Formula; Case; Theory; Remark; Result
AlH3Cl* → AlH3* + Cl* on Ir(111); -; rev-vdW-DF2; "this method missed its lab check; a bond is so stretched that an adsorbate may be little more than its pieces; the barrier may be far too high, as the path may not begin at the reactant's lowest pose"; activation barrier from the adsorbed reactant 1.29 eV
the reaction CH3CH2CH3* → CH3CHCH3* + H* on Mo/Si-terminated tetragonal MoSi2(110); -; RPBE//rev-vdW-DF2; the reactant is unbound in this method, so this means little; activation barrier from the adsorbed reactant 1.28 eV
CH3NC(CH2)O* → CH3NC(CH)O* + H* on Ru(10-11); -; optB88-vdW//rev-vdW-DF2; the same calculation in rev-vdW-DF2 missed its lab check; activation barrier from the adsorbed reactant 0.54 eV
reaction Ni(iPr-amd)2* → Ni(iPr-amd)* + iPr-amd* on Si-terminated NiSi2(111); iPr-amd: N,N'-diisopropylacetamidinate; optB88-vdW//rev-vdW-DF2; "the same calculation in rev-vdW-DF2 missed its lab check; the path may rise further; only an estimate, as no saddle converged"; "activation barrier from the adsorbed reactant 1.70 eV; energy of the transition state relative to the gas-phase reactant -1.69 eV"
elementary step SiHCH2CHCH2* → SiCH2CHCH2* + H* on the Si-terminated (011) surface of MnP-type RhSi (axes b < a < c); -; r2SCAN+rVV10//rev-vdW-DF2; "the same calculation in rev-vdW-DF2 missed its lab check; the saddle has no imaginary mode on a rigid slab"; activation barrier from the adsorbed reactant 0.49 eV
Ti(CH3)* → Ti* + CH3* step on aluminum-terminated Al3Ti(110); -; RPBE//rev-vdW-DF2; -; activation barrier from the adsorbed reactant 0.89 eV
MoO(CH2CHCH2)* → MoO* + CH2CHCH2* on Mo(321); -; RPBE//rev-vdW-DF2; -; activation barrier from the adsorbed reactant 0.56 eV
*SiCl3OCH3 → *CH3O + *SiCl3 on the Si-terminated (10-12) facet of TaSi2; -; rev-vdW-DF2; "this method missed its lab check; DFT didn't follow the whole path"; "activation barrier from the adsorbed reactant 0.42 eV; energy of the transition state relative to the gas-phase reactant -0.09 eV"
CH3C(CH)OH* → CH2C(CH)OH* + H* on Cu(111); -; RPBE//rev-vdW-DF2; -; activation barrier from the adsorbed reactant 1.65 eV
Ta(NH3)Br* → Ta(NH3)* + Br* on the N-terminated ε-TaN(10-11) surface; -; optB88-vdW//rev-vdW-DF2; the same calculation in rev-vdW-DF2 missed its lab check; activation barrier from the adsorbed reactant 0.28 eV
C–N cleavage step CN(ad) → C(ad) + N(ad) on Rh(111) initially covered with 6.0 × 10¹⁴ N atoms per cm²; slab area 1.01 × 10⁻¹⁴ cm² per cell; rev-vdW-DF2; "this method missed its lab check on clean surfaces' barriers; the layer has a lower arrangement that the search missed"; "activation barrier from the adsorbed reactant 2.26 eV; energy of the transition state less that on the clean surface, both relative to the gas 1.36 eV"
reaction BC* → B* + C* on Al/Co-terminated CoAl(110); -; rev-vdW-DF2; "this method missed its lab check; the saddle has no imaginary mode on a rigid slab"; activation barrier from the adsorbed reactant 0.78 eV